Simulation summary

Compound	System	Theory	Remark	Result
α-cristobalite SiO2(101) with 4.9 single silanols per nm²	reaction O-Sb(OEt)2* + H2S → O-Sb(OEt)(SH)* + EtOH (co-reactant's ligand exchange; following O-H* + Sb(OEt)3 → O-Sb(OEt)2* + EtOH; the grafted Sb is bonded to one O of the surface), 1.63 nm² cell	transition-state theory on r2SCAN+rVV10	this method missed its lab check on barriers	lg(k/s⁻¹), adsorbed state → TS, at 300 °C 8.1; lg(k/s⁻¹), adsorbed state → TS, at 400 °C 8.5
clean germanium (111) surface with a 2×2 array of adatoms	reaction Sb(CH3)3(g) → Sb(CH3)2* + CH3* (dissociative adsorption; Sb(CH3)2 goes to the Ge adatom and CH3 to the Ge rest atom) at an adatom and the nearest rest atom (bare Ge and bare Ge), surface cell area 1.66 nm²	transition-state theory on HSE06-D3(BJ)//r2SCAN+rVV10	r2SCAN+rVV10 missed its lab check on barriers; a higher saddle may lie on the way; a spin crossing wasn't calculated; its electronic state is in doubt	lg(k/s⁻¹), adsorbed state → TS, at 300 °C -0.9; lg(k/s⁻¹), adsorbed state → TS, at 400 °C 1.1; lg(k/s⁻¹), adsorbed state → TS, at 500 °C 2.7
otherwise H-covered InN(0001)	reaction SiH2(g) + NH2* → NH(SiH3)* (insertion in a surface bond) at a surface In atom, H on three top atoms in four, a neighbouring In bears H, 1.30 nm² cell	transition-state theory on rev-vdW-DF2//r2SCAN+rVV10	not checked against measurements; a higher saddle may lie on the way; the surface rearranged as it relaxed	lg(k/s⁻¹), adsorbed state → TS, at 400 °C -8.0; lg(k/s⁻¹), adsorbed state → TS, at 550 °C -4.0; lg(k/s⁻¹), adsorbed state → TS, at 700 °C -1.1
hydroxylated α-Al2O3(0001) surface (15.3 bridging OH nm⁻²)	reaction O-H* + (O)2HfCl2* → (O)3HfCl* + HCl (later ligand exchange; following O-H* + HfCl4 → O-HfCl3* + HCl and then O-H* + O-HfCl3* → (O)2HfCl2* + HCl; the grafted Hf is bonded to two O and one OH of the surface), surface cell area 1.37 nm²	transition-state theory on ωB97M-V//r2SCAN+rVV10	r2SCAN+rVV10 missed its lab check on barriers; a lower path may exist; may be largely strain; the products lie above the transition state; the saddle may be that of another motion	log10(k/s⁻¹) at 100 °C -12.4; log10(k/s⁻¹) at 200 °C -6.7; log10(k/s⁻¹) at 300 °C -3.0; log10(k/s⁻¹) at 400 °C -0.4
dimerized silicon (100)-(2×1) with one Si–H bond per dimer atom	reaction Si-H* + LaCp3 → Si-La(C5H5)2* + CpH (ligand exchange on a hydrogen-ended surface), 1.18 nm² surface cell	transition-state theory on r2SCAN+rVV10	not checked against measurements; the products lie above the transition state	log10(k_f/s⁻¹) at 100 °C starting from the adsorbed pre-reaction complex -3.5; log10(k_f/s⁻¹) at 200 °C starting from the adsorbed pre-reaction complex -0.5; log10(k_f/s⁻¹) at 300 °C starting from the adsorbed pre-reaction complex 1.5; log10(k_f/s⁻¹) at 400 °C starting from the adsorbed pre-reaction complex 2.9
β-Si3N4(0001) with 6.0 NH2 and 6.0 NH per nm²	reaction N-H* + SiHCl3 → N-SiHCl2* + HCl (first ligand exchange), 1.50 nm² cell	transition-state theory on HSE06-D3(BJ)//r2SCAN+rVV10	r2SCAN+rVV10 missed its lab check on barriers; a lower path may exist	lg(k/s⁻¹), adsorbed state → TS, at 100 °C 8.9; lg(k/s⁻¹), adsorbed state → TS, at 200 °C 9.6; lg(k/s⁻¹), adsorbed state → TS, at 300 °C 10.0; lg(k/s⁻¹), adsorbed state → TS, at 400 °C 10.3
hydroxylated rutile SnO2(110) with terminal OH at 4.7 nm⁻² and bridging OH at 4.7 nm⁻²	reaction O-H* + SnMe(NMe2)3 → O-Sn(NMe2)3* + CH4 (first ligand exchange), surface cell area 1.29 nm²	transition-state theory on HSE06-D3(BJ)//r2SCAN+rVV10	r2SCAN+rVV10 missed its lab check on barriers; a barrierless path may exist; a lower path may exist; charge probably enters the slab's conduction band, so it's sensitive to the k-mesh and method; sensitive to the slab's thickness	lg(k/s⁻¹), adsorbed state → TS, at 100 °C -5.4; lg(k/s⁻¹), adsorbed state → TS, at 200 °C -1.6; lg(k/s⁻¹), adsorbed state → TS, at 300 °C 0.8; lg(k/s⁻¹), adsorbed state → TS, at 400 °C 2.5
fluorinated (111) facet of bixbyite In2O3 carrying 3.4 F per square nanometre	ligand transfer F* + SiCl3(CH3) → Cl* + SiFCl2(CH3), which hands Cl to a top In atom (originally bonded to 3 O and 3 F), surface unit cell of 1.78 nm²	transition-state theory on rev-vdW-DF2//r2SCAN+rVV10	r2SCAN+rVV10 missed its lab check on barriers; the reagent may bind far more strongly at the surface's O	log10 of the rate coefficient in s⁻¹ for crossing the activation barrier from the adsorbed state, 150 °C 1.1; log10 of the rate coefficient in s⁻¹ for crossing the activation barrier from the adsorbed state, 250 °C 3.1; log10 of the rate coefficient in s⁻¹ for crossing the activation barrier from the adsorbed state, 350 °C 4.4